Computed values

Task: estimate the r2SCAN+rVV10//rev-vdW-DF2 result for COOH adsorbed on Ru(10-15) precovered with 8.9 O per nm² (1.35 nm² cell) (remark: the same calculation in rev-vdW-DF2 missed its lab check on clean surfaces; the search may have missed a lower arrangement of the layer).
Answer: formation energy (against H2O(g), CH4(g) and H2(g)) 1.59 eV and change in adsorption energy from the clean surface (positive if weaker) 0.72 eV